Calculated properties

## (201)-oriented Ga$_{3}$Mn$_{4}$Ge surface (space group P4/mmm)
r2SCAN results
surface energy γ: 0.99 J m-2

## Ca$_{5}$TeS$_{4}$ (space group R$\bar{3}$m)
r2SCAN+rVV10 results
average volume per atom: 24.5 Å³ per atom

## Al$_{3}$Ni$_{2}$ (space group I4/mmm)
r2SCAN results
ρ$_{calc}$: 5.30 g/cm³
decomposition energy (negative if stable): 114 meV per atom
cohesive energy: 4.54 eV atom⁻¹
density of states at the Fermi level: 0.24 per eV per atom
experiment: Al3Ni2 (hexagonal, P-3m1): density = 4.76 g/cm³

## NiCrGdSmSi$_{4}$ (space group Pmmn)
r2SCAN results
decomposition energy (negative if stable): 1 meV per atom
density of states at the Fermi level: 0.25 per eV per atom

## AgLa$_{3}$O$_{5}$ (space group P2$_{1}$/m)
r2SCAN results
E$_{form}$: -3.07 eV atom⁻¹

## AlBSF4 (space group P21)
r2SCAN+rVV10 results
ρ$_{calc}$: 2.63 g/cm³
decomposition energy (negative if stable): 66 meV per atom
cohesive energy: 5.24 eV atom⁻¹

## Pt2MnIn (space group I4/mmm)
r2SCAN results
shear modulus G: 68 GPa
elastic modulus: 179 GPa

## Mn$_{3}$MgO$_{4}$ (space group P$\bar{4}$3m)
r2SCAN results
B$_{0}$: 121 GPa